First-principles data

1. wurtzite AlN in P63mc, Hf on Al's site, charge -1, spin 1, about Cs symmetry, nucleus: Al with 4 N at 1.90 to 1.94 Å, 2.9 Å from the atom with the most spin, mean of 2 alike: HSE06 (remark: the ground state is unsure; the isotropic part lacks core polarization) smallest-magnitude principal value of the ²⁷Al hyperfine tensor 3.69 MHz, principal ²⁷Al hyperfine coupling of second-largest magnitude 3.99 MHz, principal ²⁷Al hyperfine coupling of largest magnitude 18.9 MHz